Q: What does GFN1-xTB (tight binding) give for orthorhombic SiSn (Imm2)?
A: The average volume per atom is 29 Å^3/atom.